Si(111), with one Cl on each top Si atom, recoil ejection of SiCl from the surface, kick 50° from the outward normal at a random open azimuth to the group SiCl as a whole, which has 3 Si-Si bonds to the surface and whose Si lies 2.06 Å below the highest atom, 1.15 nm² cell at 0 K, one trajectory after a recoil of 8.811 eV by r²SCAN molecular dynamics => rise in potential energy 175.3 fs into the simulation 6.69 eV, rise in potential energy 210.76 fs into the simulation 6.89 eV, rise in potential energy 243.68 fs into the simulation 6.58 eV
bare (100) face of W, one impact of a neutral 8 eV He atom, incidence: normal, impact parameters: 0.81 Å (first-layer W) and 1.67 Å (W, 1.5 Å deep), slab temperature: 0 K, depth origin: topmost host atom, positive downward by r²SCAN molecular dynamics (remark: one trajectory, not a mean) => rise in potential energy 92.1 fs into the simulation 0.22 eV